Simulation summary

* chromium diarsenide in P-6m2: DFT-PBEsol bulk modulus B_0 111 GPa
* Hf3Ti3Ru4Ir2 in P4/mmm: SevenNet-l3i5 (machine-learned potential) bulk modulus B_0 221 GPa